r2SCAN predicts that Mo3C2 (Pnma) has an E$_{form}$ of 0.0 eV/atom. In experiments on Mo3C2 (phase not stated), the formation enthalpy is -64 kJ/mol.
r2SCAN+rVV10 predicts that palladium(IV) oxide (Pnnm, no. 58) has a density of 6.93 g/cm3, a decomposition energy (negative if stable) of 27 meV per atom and an E$_{coh}$ of 3.86 eV/atom. When PdO2 (rutile, P42/mnm) is measured, the density is 7.44 g/cm³ (powder, pycnometric).
r2SCAN gives magnesium tetraboride (Pnma, no. 62) an electron–phonon contribution to dE_g/dT near 300 K (r2SCAN phonons, no thermal expansion) of -0.157 meV/K.
r2SCAN gives KTlSn2O3 (P213) a net spin moment of 0.0 μ_B/atom.
r2SCAN predicts that Ho$_{4}$Si$_{2}$As$_{3}$ (P$\bar{3}$m1, no. 164) (element: Si) has a surface energy of the most stable facet and termination of 0.74 J/m2, a Φ (lowest-energy face, lowest-energy termination) of 4.00 eV and a plan-view Si share of the lowest-surface-energy plane of 22 %.
r2SCAN+rVV10 predicts that LaDyO$_{2}$Cl$_{2}$ (Pmma, no. 51) has a bulk elastic modulus of 86 GPa.
r2SCAN+U gives Gd$_{7}$Cu$_{16}$MnO$_{32}$ (P2, no. 3) a computed E$_{gap}$ of 0.4 eV.
r2SCAN gives pyrochlore lutetium stannate a density of 8.50 g/cm3, a decomposition energy (negative if stable) of -18 meV per atom and an E$_{coh}$ of 5.98 eV/atom.
r2SCAN predicts that a (101)-oriented surface of NbSi (Cmcm, no. 63) has a work function Φ of 4.4 eV.
r2SCAN gives Sc$_{2}$WO$_{6}$ (P$\bar{3}$1m, no. 162) a bulk elastic modulus of 221 GPa.
r2SCAN+rVV10 predicts that AgInHfS$_{4}$ (Imma, no. 74) has a density of 5.67 g/cm3, a decomposition energy (negative if stable) of 7 meV per atom and an E$_{coh}$ of 4.62 eV/atom.
HSE06 predicts that Pt$_{2}$Sc$_{2}$O$_{7}$ (Fd$\bar{3}$m, no. 227) has a computed E$_{gap}$ of 3.6 eV.
PBEsol predicts that Nb$_{4}$WO$_{13}$ (P1, no. 1) (compare: mixture) has a V$_{0}$ (PBEsol) of 11.97 Å³/atom and a PBEsol formation energy of -2.571 eV/atom.
r2SCAN+rVV10 predicts that AcTaO4 (C2/c) has an E$_{form}$ of -3.6 eV/atom.
r2SCAN predicts that SrSiO2(OH)2 (P212121) has a net spin moment of 0.0 μ_B/atom.
r2SCAN+rVV10 gives Tl$_{3}$SbTeS$_{2}$ (Cm, no. 8) an E$_{form}$ of -0.3 eV/atom.